First-principles data

| formula | system | functional | remark | IR band intensity per simulation cell (sum over both field directions parallel to the surface) [km/mol] |
|---|---|---|---|---|
| a-SiO₂ terminated by OH at an areal density of 4.1 nm⁻² | band of the O-H stretch of weakly hydrogen-bonded OH bonded to Si (one mode per cell) at the reacting site after the step O-H* + O-Hf(NEtMe)3* → (O)2Hf(NEtMe)2* + HNEtMe (earlier: Hf(NEtMe)4 binds at O-H and loses NEtMe as HNEtMe), cell area 1.5 nm² | DFT (PBEsol) | not checked against measurements; one small patch, and a learned potential made the glass; the product may have lower forms; rough, from few k-points | 340 |